Simulation summary

crystal & functional & remark & threshold shift [V] & added thickness [Å] & energy per cation from its crystalline oxide [eV] \\
\hline
amorphous SiO2/HfO2 stack with an oxide layer whose cations are 75% zirconium and 25% germanium & r2SCAN meta-GGA & a learned potential made the glass & -0.097 & 2.65 & 0.347 \\
amorphous SiO2/HfO2 stack with an oxide layer whose cations are 50% dysprosium and 50% germanium & r2SCAN meta-GGA & a learned potential made the glass & -0.188 & 2.62 & 0.099 \\
amorphous SiO2/HfO2 stack with an oxide layer whose cations are 75% strontium and 25% lanthanum & r2SCAN meta-GGA & a learned potential made the glass & -1.02 & 2.64 & -0.942 \\
amorphous SiO2/HfO2 stack with an oxide layer whose cations are 50% aluminum and 50% thorium & r2SCAN meta-GGA & a learned potential made the glass & -0.228 & 2.53 & 0.525 \\